Computed values

At the mBEEF level, calcium triphosphide (C2/m) (remark: doubtful: it includes the strain energy of another functional's geometry) shows a formation energy of -0.69 eV per atom.

According to GAM, Sc5BiSb3Te (Cm) (remark: doubtful: it includes the strain energy of another functional's geometry) has a formation energy of -0.39 eV per atom.

At the MS-PBEl level, Ta<sub>3</sub>NbNi<sub>4</sub>Pt<sub>4</sub> (Pmm2) (remark: doubtful: it includes the strain energy of another functional's geometry) shows a formation energy of -0.54 eV per atom.

According to MACE-MPA-0 (machine-learned potential), Zr<sub>4</sub>TiMn<sub>7</sub>V<sub>4</sub> (I4mm) has a formation energy of -0.07 eV per atom.

At the mBEEF level, Ga<sub>4</sub>Al<sub>3</sub>N<sub>7</sub> (R3m) (remark: doubtful: it includes the strain energy of another functional's geometry) shows a formation energy of -1.03 eV per atom.

At the BLYP level, In<sub>3</sub>GaP<sub>2</sub>Sb<sub>2</sub> (P3m1) (remark: doubtful: it includes the strain energy of another functional's geometry) shows a formation energy of -0.16 eV per atom.

According to PBEsol, Ca<sub>2</sub>Au<sub>3</sub>Zn<sub>6</sub> (P-62m) has a formation energy of -0.38 eV per atom.

According to PBEsol, Ge<sub>2</sub>Si<sub>7</sub>C<sub>3</sub> (Cm) has a formation energy of 0.25 eV per atom.

According to rev-vdW-DF2, CuNiO2 (I4122) (remark: doubtful: it includes the strain energy of another functional's geometry) has a formation energy of -0.87 eV per atom.

According to HSE06, Ga<sub>2</sub>Al<sub>2</sub>TeSe<sub>5</sub> (P1) has a formation energy of -0.77 eV per atom.

At the PBEsol level, HfNb2MoO6 (R3) shows a formation energy of -2.33 eV per atom.

At the rVV10 level, LaFeSi<sub>2</sub> (Cmcm) (remark: doubtful: it includes the strain energy of another functional's geometry) shows a formation energy of -0.56 eV per atom.

According to PBEsol, Mn<sub>10</sub>B<sub>4</sub>GaGe (I422) has a formation energy of -0.33 eV per atom.

According to r²SCAN, Ga<sub>5</sub>As<sub>2</sub>Sb<sub>3</sub> (Cm) has a formation energy of -0.30 eV per atom.

At the r²SCAN level, Cu<sub>3</sub>AgHg<sub>2</sub>Si<sub>2</sub>Se<sub>4</sub>Te<sub>4</sub> (C2) shows a formation energy of -0.20 eV per atom.

At the PET-MAD-S 1.6+D3(BJ) (machine-learned potential) level, Sn<sub>2</sub>Ge<sub>2</sub>S<sub>3</sub>Se<sub>5</sub> (Pm) shows a formation energy of -0.35 eV per atom.